DFT results

monoclinic NiWO4 (nickel tungstate) [#13], (001)-oriented surface, 7.3 Å thick layer / PBEsol+U (remark: not the ground state) / net magnetic moment 0.33 μB/atom
monoclinic ordered Ga0.75Al0.25Sb0.5As0.5 [#6] / PBEsol / formation energy -0.22 eV/atom
Ga2AlBAs4 [P3m1], Ge substituting for Al, 1 in 9 / PBEsol / lattice constant a 3.844 Å / lattice constant c 12.77 Å / mean distance from the doped site to its 4 nearest neighbours 2.442 Å / change in volume per atom 0.165 %
orthorhombic NbTa5C3N3(010) surface [#38], 9.1 Å thick layer / r2SCAN / density of states within about 0.2 eV of the Fermi level 0.392 states/eV per atom
TaNbO5 [P2/m] / PBE / volume 17.4 Å³/atom
monoclinic AlGa2As2Sb(010) surface [#8], 6.3 Å thick layer / HSE06 / calculated band gap 0.84 eV
Co4SiV [Pmc21] / PBEsol / density of states within about 0.4 eV of the Fermi level 0.903 states/eV per atom / spin polarisation near the Fermi level -11.04 % / largest spin moment on one atom 0.429 μB
rhombohedral AlFe2BiO6 [#146], neutral Al-site vacancy (VAl), relative to the pure elements, supercell of 40 atoms / r2SCAN+rVV10 (remark: doubtful: it includes the strain energy of another functional's geometry) / formation energy 8.89 eV
CdMnBr3Cl, sheet / PBE / net magnetic moment 0.83 μB/atom
rhombohedral GeBiInTe4 [#160], sheet, thickness 1 layer / r2SCAN / calculated band gap 0.60 eV
VNbO4 [P-421m] / MACE-MPA-0 (machine-learned potential) (remark: without LO-TO splitting) / highest zone-center phonon frequency 780 cm-1
Zr2CN [P4/mmm] / PET-OMAD-S (machine-learned potential) / volume 12.2 Å³/atom
hafnium indium carbide MAX phase [#194], substitutional Si impurity at the C site (SiC), 1-in-8 replacement / LDA / substitution energy 3.08 eV
tetragonal ordered Al0.5Ga0.5N(100) surface [#115], 14.1 Å thick layer / PBE / ionization energy 5.59 eV
monoclinic ordered MgCd0.5Zn0.5SO [#6], substitutional N impurity at the O site (NO) (next to 2 Mg), 25% N substitution / PBEsol / net spin moment of the cell 0.960 μB / largest spin moment on one atom 0.396 μB
rhombohedral Mo2N (dimolybdenum nitride) [#166], (10-11)-oriented surface, 9.8 Å thick layer / PBEsol / work function 4.05 eV; vs lab value: Mo2N (phase not stated): work function 5.33 eV